crystal; space group; system; theory; remark; isotropic ⁹¹Zr hyperfine coupling a [MHz]
HfO2; Pca21; Zr on Hf's site, charge -1, spin 1/2, about C1 symmetry, nucleus: Zr with 7 O at 2.10 to 2.29 Å, part of the defect and with the most spin; DD-PBE0 on HSE06 geometries; "hardly checked against measurements for such a metal; much of the isotropic part may be the PAW potential's error; the isotropic part is numerically unsure by about 3 MHz; the electron may be partly the host's own; the orbital term is left out, and may be large; the isotropic part lacks core polarization"; 84.4
monoclinic ZrO₂; P2₁/c; N atom occupying an O lattice site complexed with interstitial F, charge -1, spin 1/2, on the O site with 3 Zr at a mean 2.09 Å, about C1 symmetry, nucleus: Zr with 6 O at 2.05 to 2.32 Å and 1 N at 2.18 Å, 2.18 Å from the atom with the most spin; PBEsol on HSE06 geometries; "this charge is never the stable one; the isotropic part is numerically unsure by about 3 MHz; the isotropic part lacks core polarization"; 7.32
ordered Hf₀.₅Zr₀.₅O₂; Pc; Al atom occupying a Hf lattice site complexed with a W atom occupying a Hf lattice site, polar orthorhombic phase, Hf and Zr in alternate (001) planes, charge -1, spin 1, about C1 symmetry, nucleus: Zr with 7 O at 2.02 to 2.34 Å, 3.41 Å from the atom with the most spin; r²SCAN on HSE06 geometries; "hardly checked against measurements for such a metal; the isotropic part is numerically unsure by about 3 MHz; the isotropic part lacks core polarization; in a test radical the isotropic part was over 25% off the all-electron value"; -4.80
zircon (ZrSiO₄); -; La atom occupying a Zr lattice site complexed with interstitial H, charge -1, spin 1/2, about C1 symmetry, nucleus: Zr with 8 O at 2.15 to 2.36 Å, with the most spin; DD-PBE0 on HSE06 geometries; "hardly checked against measurements for such a metal; this charge is never the stable one; much of the isotropic part may be the PAW potential's error; the isotropic part is numerically unsure by about 3 MHz; the orbital term is left out, and may be large; the isotropic part lacks core polarization"; 178